First-principles data

crystal & symmetry & functional & remark & formation energy referenced to the I4/mmm phases of Bi₂O₂Se and Sc₂O₂Se [meV per atom] \\
\hline
ScBi3O4Se2 & Amm2 & SevenNet-0 (machine-learned potential) & doubtful: the cell and its end members may not have kept one structure & 13.72 \\